First-principles data

1. CaYRh$_2$Zn (Imm2, No. 44): r2SCAN ε$_2$ at 3 eV excluding the intraband (Drude) term 13, ε$_2$ at 5 eV excluding the intraband (Drude) term 4.7
2. Ag$_2$BrF$_2$ (Immm, No. 71): r2SCAN ε$_2$ at 3 eV excluding the intraband (Drude) term 0.13, ε$_2$ at 5 eV excluding the intraband (Drude) term 1.2
3. Ba3Pd2In9 (Immm): r2SCAN ε$_2$ at 3 eV excluding the intraband (Drude) term 13, ε$_2$ at 5 eV excluding the intraband (Drude) term 5.1
4. Sr$_2$Pt$_3$Zn$_4$ (Cmce, No. 64): r2SCAN ε$_2$ at 3 eV excluding the intraband (Drude) term 11, ε$_2$ at 5 eV excluding the intraband (Drude) term 5.6
5. Hf$_4$NbC$_5$ (R$\bar{3}$m, No. 166): r2SCAN ε$_2$ at 3 eV excluding the intraband (Drude) term 11, ε$_2$ at 5 eV excluding the intraband (Drude) term 10
6. Mg$_3$HfCu$_8$ (P3m1, No. 156): r2SCAN ε$_2$ at 0.5 eV excluding the intraband (Drude) term 154, ε$_2$ at 0.75 eV excluding the intraband (Drude) term 83, ε$_2$ at 1 eV excluding the intraband (Drude) term 60, ε$_2$ at 1.25 eV excluding the intraband (Drude) term 37, ε$_2$ at 1.5 eV excluding the intraband (Drude) term 21, ε$_2$ at 2 eV excluding the intraband (Drude) term 17
7. Ti$_2$Ta$_4$Nb$_5$ (P$\bar{1}$, No. 2): r2SCAN ε$_2$ at 0.5 eV excluding the intraband (Drude) term 158, ε$_2$ at 0.75 eV excluding the intraband (Drude) term 62, ε$_2$ at 1 eV excluding the intraband (Drude) term 30, ε$_2$ at 1.25 eV excluding the intraband (Drude) term 20, ε$_2$ at 1.5 eV excluding the intraband (Drude) term 15, ε$_2$ at 2 eV excluding the intraband (Drude) term 12
8. LaRhGeF (P4/nmm, No. 129): r2SCAN ε$_2$ at 3 eV excluding the intraband (Drude) term 7.3, ε$_2$ at 5 eV excluding the intraband (Drude) term 5.0
9. Pt$_6$CuGa (P4/mmm, No. 123): r2SCAN ε$_2$ at 3 eV excluding the intraband (Drude) term 14, ε$_2$ at 5 eV excluding the intraband (Drude) term 5.6
10. Ni$_3$RuGa$_4$ (P4/mmm, No. 123): r2SCAN ε$_2$ at 0.5 eV excluding the intraband (Drude) term 45, ε$_2$ at 0.75 eV excluding the intraband (Drude) term 31, ε$_2$ at 1 eV excluding the intraband (Drude) term 28, ε$_2$ at 1.25 eV excluding the intraband (Drude) term 16, ε$_2$ at 1.5 eV excluding the intraband (Drude) term 15, ε$_2$ at 2 eV excluding the intraband (Drude) term 16
11. Tm$_2$RuB$_6$ (Pbam, No. 55): r2SCAN ε$_2$ at 0.5 eV excluding the intraband (Drude) term 13, ε$_2$ at 0.75 eV excluding the intraband (Drude) term 8.3, ε$_2$ at 1 eV excluding the intraband (Drude) term 11, ε$_2$ at 1.25 eV excluding the intraband (Drude) term 12, ε$_2$ at 1.5 eV excluding the intraband (Drude) term 15, ε$_2$ at 2 eV excluding the intraband (Drude) term 18
12. NbV$_4$N$_2$ (C2/m, No. 12): r2SCAN ε$_2$ at 3 eV excluding the intraband (Drude) term 20, ε$_2$ at 5 eV excluding the intraband (Drude) term 9.2
13. YIrAs (I41md): r2SCAN ε$_2$ at 0.5 eV excluding the intraband (Drude) term 41, ε$_2$ at 0.75 eV excluding the intraband (Drude) term 31, ε$_2$ at 1 eV excluding the intraband (Drude) term 23, ε$_2$ at 1.25 eV excluding the intraband (Drude) term 21, ε$_2$ at 1.5 eV excluding the intraband (Drude) term 21, ε$_2$ at 2 eV excluding the intraband (Drude) term 14
14. CuHf$_2$S$_4$ (Fd$\bar{3}$m, No. 227): r2SCAN ε$_2$ at 3 eV excluding the intraband (Drude) term 5.6, ε$_2$ at 5 eV excluding the intraband (Drude) term 6.0
15. MnCoZn (P3m1, No. 156): r2SCAN ε$_2$ at 3 eV excluding the intraband (Drude) term 11, ε$_2$ at 5 eV excluding the intraband (Drude) term 7.4
16. LaAu$_6$Al (P4/mmm, No. 123): r2SCAN ε$_2$ at 0.5 eV excluding the intraband (Drude) term 104, ε$_2$ at 0.75 eV excluding the intraband (Drude) term 58, ε$_2$ at 1 eV excluding the intraband (Drude) term 41, ε$_2$ at 1.25 eV excluding the intraband (Drude) term 23, ε$_2$ at 1.5 eV excluding the intraband (Drude) term 16, ε$_2$ at 2 eV excluding the intraband (Drude) term 12
17. LaRhIrGa$_2$ (P4/nmm, No. 129): r2SCAN ε$_2$ at 0.5 eV excluding the intraband (Drude) term 49, ε$_2$ at 0.75 eV excluding the intraband (Drude) term 43, ε$_2$ at 1 eV excluding the intraband (Drude) term 37, ε$_2$ at 1.25 eV excluding the intraband (Drude) term 26, ε$_2$ at 1.5 eV excluding the intraband (Drude) term 30, ε$_2$ at 2 eV excluding the intraband (Drude) term 21
18. Sr$_2$Pd$_3$ZnGe$_4$ (P$\bar{4}$m2, No. 115): r2SCAN ε$_2$ at 3 eV excluding the intraband (Drude) term 6.5, ε$_2$ at 5 eV excluding the intraband (Drude) term 7.4
19. Mg$_2$ZnIn (P4/mmm, No. 123): r2SCAN ε$_2$ at 0.5 eV excluding the intraband (Drude) term 48, ε$_2$ at 0.75 eV excluding the intraband (Drude) term 23, ε$_2$ at 1 eV excluding the intraband (Drude) term 13, ε$_2$ at 1.25 eV excluding the intraband (Drude) term 15, ε$_2$ at 1.5 eV excluding the intraband (Drude) term 24, ε$_2$ at 2 eV excluding the intraband (Drude) term 31
20. V2MnFe (P4/mmm): r2SCAN ε$_2$ at 0.5 eV excluding the intraband (Drude) term 40, ε$_2$ at 0.75 eV excluding the intraband (Drude) term 46, ε$_2$ at 1 eV excluding the intraband (Drude) term 28, ε$_2$ at 1.25 eV excluding the intraband (Drude) term 21, ε$_2$ at 1.5 eV excluding the intraband (Drude) term 19, ε$_2$ at 2 eV excluding the intraband (Drude) term 18
21. Sr$_2$Au$_6$ZnSn (C2/m, No. 12): r2SCAN ε$_2$ at 0.5 eV excluding the intraband (Drude) term 78, ε$_2$ at 0.75 eV excluding the intraband (Drude) term 51, ε$_2$ at 1 eV excluding the intraband (Drude) term 37, ε$_2$ at 1.25 eV excluding the intraband (Drude) term 31, ε$_2$ at 1.5 eV excluding the intraband (Drude) term 24, ε$_2$ at 2 eV excluding the intraband (Drude) term 14
22. MnCuZn$_4$ (P4/mmm, No. 123): r2SCAN ε$_2$ at 3 eV excluding the intraband (Drude) term 17, ε$_2$ at 5 eV excluding the intraband (Drude) term 5.8
23. La$_2$ScZrAs$_4$ (P2/m, No. 10): r2SCAN ε$_2$ at 0.5 eV excluding the intraband (Drude) term 2.2, ε$_2$ at 0.75 eV excluding the intraband (Drude) term 0.96, ε$_2$ at 1 eV excluding the intraband (Drude) term 2.0, ε$_2$ at 1.25 eV excluding the intraband (Drude) term 6.6, ε$_2$ at 1.5 eV excluding the intraband (Drude) term 6.9, ε$_2$ at 2 eV excluding the intraband (Drude) term 12
24. Y3Ni7Zn2 (R-3m): r2SCAN ε$_2$ at 0.5 eV excluding the intraband (Drude) term 112, ε$_2$ at 0.75 eV excluding the intraband (Drude) term 79, ε$_2$ at 1 eV excluding the intraband (Drude) term 52, ε$_2$ at 1.25 eV excluding the intraband (Drude) term 32, ε$_2$ at 1.5 eV excluding the intraband (Drude) term 29, ε$_2$ at 2 eV excluding the intraband (Drude) term 20
25. Sr$_2$SnBi$_4$ (I4/mmm, No. 139): r2SCAN+rVV10 ε$_2$ at 0.5 eV excluding the intraband (Drude) term 96, ε$_2$ at 0.75 eV excluding the intraband (Drude) term 40, ε$_2$ at 1 eV excluding the intraband (Drude) term 24, ε$_2$ at 1.25 eV excluding the intraband (Drude) term 19, ε$_2$ at 1.5 eV excluding the intraband (Drude) term 17, ε$_2$ at 2 eV excluding the intraband (Drude) term 8.9
26. VRhB$_3$ (Cmcm, No. 63): r2SCAN ε$_2$ at 3 eV excluding the intraband (Drude) term 17, ε$_2$ at 5 eV excluding the intraband (Drude) term 9.3
27. In$_2$Ga$_{17}$ (R$\bar{3}$m, No. 166): r2SCAN ε$_2$ at 3 eV excluding the intraband (Drude) term 7.4, ε$_2$ at 5 eV excluding the intraband (Drude) term 1.7
28. MgNiIn5 (P4/mmm): r2SCAN ε$_2$ at 3 eV excluding the intraband (Drude) term 12, ε$_2$ at 5 eV excluding the intraband (Drude) term 2.5
29. yttrium manganese phosphide (YMn2P2) (I4/mmm, #139): r2SCAN ε$_2$ at 0.5 eV excluding the intraband (Drude) term 46, ε$_2$ at 0.75 eV excluding the intraband (Drude) term 39, ε$_2$ at 1 eV excluding the intraband (Drude) term 29, ε$_2$ at 1.25 eV excluding the intraband (Drude) term 25, ε$_2$ at 1.5 eV excluding the intraband (Drude) term 25, ε$_2$ at 2 eV excluding the intraband (Drude) term 17
30. CrPd2Ag (P4/mmm): r2SCAN ε$_2$ at 0.5 eV excluding the intraband (Drude) term 85, ε$_2$ at 0.75 eV excluding the intraband (Drude) term 43, ε$_2$ at 1 eV excluding the intraband (Drude) term 24, ε$_2$ at 1.25 eV excluding the intraband (Drude) term 23, ε$_2$ at 1.5 eV excluding the intraband (Drude) term 20, ε$_2$ at 2 eV excluding the intraband (Drude) term 14
31. Mn2RhGe (F-43m): r2SCAN ε$_2$ at 3 eV excluding the intraband (Drude) term 16, ε$_2$ at 5 eV excluding the intraband (Drude) term 7.8
32. Y$_2$ZnS (Cmcm, No. 63): r2SCAN ε$_2$ at 3 eV excluding the intraband (Drude) term 3.8, ε$_2$ at 5 eV excluding the intraband (Drude) term 5.3